Simulation summary

Formula  Space group  Method  Result
CIn2Sc2  R-3m, no. 166  r²SCAN+rVV10  E_f -0.58 eV atom⁻¹
LiRh2Ge  Fm-3m  WC  calculated bandgap energy 0.00 eV